DFT results

PBEsol gives a (0001) slab of corundum-type In2O3 (R-3c) (7.3 Å thick layer) an EA of 5.17 eV. When In2O3 (Ia-3) is measured, the electron affinity is 4.5 eV.
MACE-MPA-0 (machine-learned potential) predicts that a neutral native In interstitial in ScInSi2O7 (C2) (supercell size: 33 atoms, reference: pure elements) has a defect formation enthalpy ΔHf of 3.76 eV.
PBE gives a (001) slab of gray tin (Sn) (10.0 Å thick hydrogen-passivated film) a surface energy γ relative to the bulk crystal and gas-phase H2 of 0.643 J m⁻².
PBE gives the (110) surface of FeCoB (Fmmm) (5.3 Å film) a total magnetic moment per atom of 1.10 μ_B/atom.